With r²SCAN, we obtain for an In atom (bonded to 6 O; 3.77 Å from the defect) at interstitial H (charge +1; as a hydroxyl; nearest metals Zn at 2.5 Å, In at 2.7 Å, Zn at 2.7 Å, In at 2.8 Å and Ga at 3.1 Å) in amorphous In-Ga-Zn oxide (In:Ga:Zn = 2:3:1) (remark: such values missed their lab check, which had only other elements; a learned potential made the glass; includes a lasting rearrangement of the glass) a quadrupole coupling C_Q of ¹¹⁵In of -243 MHz and a field-gradient asymmetry η of 0.83.
Calculations on Ir diffusion via vacancies in hexagonal Pd$_{2}$Si (P$\bar{6}$2m) (Pd-substitutional, in a pair with V_Pd, rich limits at Δμ$_{i}$ = 0 or zero vacancy formation energy, whichever is reached first, without other compounds) with PBEsol on r²SCAN geometries (remark: the same calculation in r2SCAN missed its lab check; diffusion in real samples may be far faster) yield an activation energy of diffusion with equilibrium vacancies (Pd-rich) of 3.07 eV and an activation energy of diffusion with equilibrium vacancies (Si-rich) of 1.93 eV.
With PBEsol (partly with r²SCAN force constants) + T-matrix and Boltzmann transport, we obtain for the point defect Si$_{i}$ in α-Ga$_{2}$O$_{3}$ (q = +4, without phonon-carrier scattering, orientational average) (remark: the same calculation in r2SCAN missed its lab check on dopants that give free carriers; the defect's scattering is probably a little low) a threshold defect concentration (lowering the lattice thermal conductivity at 300 K by 10%) of 2.3e+19 cm⁻³ and a threshold defect concentration (lowering the lattice thermal conductivity at 300 K by 50%) of 3.8e+20 cm⁻³.
With B3LYP-D4/C-PCM, we obtain for the aqueous cleavage of the Si-H bond of Si(SiH3)3-H (a cluster model of silicon) by HF2⁻ (1 further explicit water, etchant at 1 mol/L, associative path) (remark: this method missed its lab check; rough, as its top isn't a saddle; with so few waters the barrier may be far off) a Gibbs energy rise at 25 °C (between the two points that set ωB97M-V's barrier) of 100.4 kJ/mol.
With PBEsol, we obtain for Co (Fm-3m) (in shear on (111) along [11-2], other stresses relaxed) (remark: past the first instability in PBEsol) a lowest phonon frequency (over a small supercell's wavevectors without the translations, negative if imaginary, at 10.5% shear strain) of -1.71 THz and a lowest phonon frequency (over a small supercell's wavevectors without the translations, negative if imaginary, at 12.2% shear strain) of -2.54 THz.
With TASK, we obtain for H_i point defect near the interface of a-La$_{2}$O$_{3}$ on a-SiO$_{2}$ (4.0 Å inside a-La$_{2}$O$_{3}$ from interface 1, coordinated by 1 O (q = +2) or 2 La (q = -1)) (remark: one site in one model; one charge is only metastable; the glass itself may hold the carrier; not converged with the cell's size; its depth differs with its charge; the same calculation in HSE06 missed its lab check) a transition level above valence band of amorphous La2O3 (+2/+1) of -0.02 eV.
With rev-vdW-DF2//r²SCAN+rVV10, we obtain for the reaction Zn(CH3)* + F* → Zn vacancy + ZnF(CH3)(g) at a top Zn atom (originally bonded to 5 F) on ZnF$_{2}$ (101) (in-plane supercell area: 1.32 nm2) (remark: not checked against measurements) a desorption energy of the etch product of 1.74 eV.
Calculations on the reaction N2H4(g) + Cl* → N2H3* + HCl(g) (exchange with a surface group; the molecule's H atom bonds to the surface group's Cl atom, and the rest of the molecule stays on the surface) at a surface Ga atom on (0001) surface of GaN, hydrogen-terminated away from the reaction site (3/4 ML H, with an H-terminated Ga neighbour, 1.05 nm² supercell) with HSE06-D3(BJ)//r²SCAN+rVV10 (remark: not checked against measurements) yield an adsorption energy before reaction (negative if bound) of -2.48 eV and a reaction energy (from the separated reactants to the separated products) of -0.12 eV.